DFT results

Within r2SCAN with HSE06 band edges, Zr3Si2 on top of Si(001), with interfacial Ag (remark: this method failed its lab check) is found to have an electron barrier of 0.17 eV and a hole barrier of 0.95 eV. Cr3Si on N-terminated diamond(111) was studied in r2SCAN with HSE06 band edges (remark: this method failed its lab check), where its electron barrier equals 2.95 eV and its hole barrier equals 2.35 eV. Within r2SCAN with HSE06 band edges, Hf5Sn3 on top of Si(001) (remark: this method failed its lab check) is found to have an electron barrier of 0.29 eV and a hole barrier of 0.82 eV. Na(110) deposited on TiO2-ended cubic perovskite-structured SrTiO3(001) was studied in r2SCAN+rVV10 with HSE06 band edges, where its electron barrier equals -0.16 eV. Within r2SCAN+rVV10 with HSE06 band edges, CoAl(110) on ZrO2(101) (tetragonal zirconia structure) is found to have an electron barrier of 1.59 eV. oxygen in an interstitial site at the Si0.5Ge0.5(001)/C49-TiSi2(010) interface (impurity sheet density 1.62×10¹⁴ cm⁻²) was studied in r²SCAN (remark: another sort of site lies lower; an idealized interface; this method failed its lab check), where its electron barrier equals 0.42 eV and its hole barrier equals 0.17 eV. Within r2SCAN with HSE06 band edges, Y3Ge5 on top of ZnO(0001) (remark: this method failed its lab check) is found to have an electron barrier of -0.34 eV and a hole barrier of 2.84 eV. Within r2SCAN+rVV10 with HSE06 band edges, Pt(111) on Zr-ended SrZrO3(010) (orthorhombic perovskite structure) is found to have an electron barrier of 2.95 eV. cubic CoSi(111) on top of tetragonal BaAu2O4(100) was studied in r2SCAN+rVV10 with HSE06 band edges (remark: this method failed a lab check: a barrier's change between two metals on one substrate), where its electron barrier equals 1.96 eV and its hole barrier equals 1.04 eV. monolayer WS2 on Sb(01-12) was studied in r2SCAN+rVV10 with HSE06 band edges (remark: this method failed a lab check: a barrier's change between two contacts, against spectra), where its electron barrier equals 0.467 eV and its hole barrier equals 1.60 eV. Within r2SCAN+rVV10 with HSE06 band edges, Ccce AuSn4(001) on I41/amd ZrSiO4(100) (remark: this method failed a lab check: a barrier's change between two metals on one substrate) is found to have an electron barrier of 1.90 eV and a hole barrier of 4.59 eV. NbPd3 on top of AlN(0001) was studied in r2SCAN with HSE06 band edges (remark: this method failed its lab check), where its electron barrier equals 3.18 eV and its hole barrier equals 2.43 eV. Pm-3m Ba3SnO(110) on P63/mmc MoS2(0001) was studied in r2SCAN+rVV10 with HSE06 band edges (remark: this method failed a lab check: a barrier's change between two metals on one substrate), where its electron barrier equals 0.35 eV and its hole barrier equals 1.10 eV. ScRu on top of c-BN(110) was studied in r2SCAN with HSE06 band edges (remark: this method failed its lab check), where its electron barrier equals 3.31 eV and its hole barrier equals 2.47 eV. Within r2SCAN+rVV10 with HSE06 band edges, hexagonal Nb3S4(11-20) on top of α-GaGeTe(0001) (remark: this method failed a lab check: a barrier's change between two metals on one substrate) is found to have an electron barrier of 0.25 eV and a hole barrier of 0.55 eV. Within r2SCAN+rVV10 with HSE06 band edges, CrB-type NiB(110) on top of tetragonal SrTiN2(001) (remark: this method failed a lab check: a barrier's change between two metals on one substrate) is found to have an electron barrier of 0.47 eV and a hole barrier of 1.44 eV.